With WC, we obtain for a bct Sn(001) slab in I4/mmm (6.7-Å-thick slab) (remark: doubtful) a density of states within about 0.2 eV of the Fermi level of 0.457 states/eV per atom.

Calculations on a Ga2InNi2(10-10) slab in P-3m1 (11.0-Å-thick slab) with WC yield a density of states within about 0.2 eV of the Fermi level of 0.468 states/eV per atom.

Calculations on the neutral B vacancy in Al6BAs7 in R3m (relative to the pure elements, supercell of 56 atoms) with r2SCAN yield a formation energy of 0.52 eV.

With LDA, we obtain for AlCu2Ti in P4mm a density of states within about 0.4 eV of the Fermi level of 0.470 states/eV per atom.

Calculations on FeZr2Si2 in C2/m with r2SCAN yield a lattice constant a of 9.866 Å, a lattice constant b of 3.902 Å and a lattice constant c of 9.465 Å.

With PET-OMAD-S (machine-learned potential), we obtain for a neutral Sr vacancy (12-fold site) in SrLaO in P-1 (36-atom cell, from the pure elements) (remark: doubtful: it relaxed to a cell whose proportions differ from the given one's by over 8%) a formation energy of 0.84 eV.

Calculations on a PtRh2Ir(110) slab in P4/mmm (3.8-Å-thick slab) with HSEsol+SOC (remark: doubtful: it includes the strain energy of another functional's geometry) yield a surface energy of 2.91 J/m2.

With PBEsol, we obtain for the neutral W vacancy (site 2 of 3) in W3VN4 in Pmm2 (periodic cell with 32 atoms) a density of states within about 0.4 eV of the Fermi level of 0.397 states/eV per atom.

Calculations on W incorporated on the In sublattice in rock-salt InP in Fm-3m (W doping level: 25%) with HSE06 yield a density of states within about 0.4 eV of the Fermi level of 0.474 states/eV per atom.

Calculations on the neutral Pt vacancy (site 3 of 4) in Sn2InPt9 in P4/mmm (periodic cell with 24 atoms) with SCAN+rVV10 yield a density of states within about 0.4 eV of the Fermi level of 0.443 states/eV per atom.

Calculations on AgPtRu2 in Cm with r2SCAN yield a lattice constant a of 4.737 Å, a lattice constant b of 2.735 Å and a lattice constant c of 9.321 Å.

With LDA, we obtain for the (010) surface of BeZnS2 in Pmc21 (12.5 Å film) (remark: doubtful: it includes the strain energy of another functional's geometry) a surface energy of 0.68 J/m2.

Calculations on Ga substituting for Mg (site 1 of 2) in Mg2HfZrN4 in P2/m (1 in 8) with HSE06 yield a calculated widest gap near the Fermi level of 1.881 eV and a calculated gap between filled and empty levels of 0.000 eV.

Calculations on an ultrathin sheet of La2SeSTe4 in Amm2 (number of layers: 1) with MS0 (remark: doubtful: the differences between the cells may be largely numerical noise or rounding) yield a work function of 4.94 eV.

With LDA, we obtain for D019 Co3W a density of states within about 0.4 eV of the Fermi level of 0.903 states/eV per atom, a spin polarisation near the Fermi level of -4.32 % and a largest spin moment on one atom of 0.273 μB.

With HSE06, we obtain for Hf incorporated on the Cu sublattice (site 1 of 2) in kesterite SnZnCu2Se4 in I-4 (1 in every 10 substituted) (remark: doubtful) a calculated widest gap near the Fermi level of 0.456 eV. Experimentally, undoped SnZnCu2Se4 (kesterite, I-4) has a band gap of 1.05 eV (direct, at zone centre, diffuse reflectance and transmission).